2H-aluminum nitride, (Be_Al + H_i) complex, charge -1, spin 1/2, about Cs symmetry, nucleus: Be with 4 N at 1.81 to 1.86 Å, part of the defect, 2.37 Å from the atom with the most spin; hybrid DFT (HSE06) (remark: this charge is never the stable one); ⁹Be Fermi contact parameter -1.02 MHz; ⁹Be anisotropic hyperfine parameter b (A∥ = a + 2b) -0.46 MHz; e²qQ/h (⁹Be) -0.12 MHz; spin density integrated over the atom's Voronoi cell 0.001 electrons; s contribution to the site's PAW-sphere spin magnetisation 0.001 electrons; p-orbital spin population in the atom's PAW sphere 0.001 electrons
carbon (space group Fd-3m), (Be_C + Mg_C) complex, charge +1, spin 1/2, about Cs symmetry, nucleus: Be with 6 C at 1.64 to 1.88 Å and 1 Mg at 1.91 Å, part of the defect, 3.51 Å from the atom with the most spin; PBEsol on HSE06 geometries; ⁹Be Fermi contact parameter 0.37 MHz; ⁹Be anisotropic hyperfine parameter b (A∥ = a + 2b) 0.29 MHz; e²qQ/h (⁹Be) 1.60 MHz; spin density integrated over the atom's Voronoi cell 0.004 electrons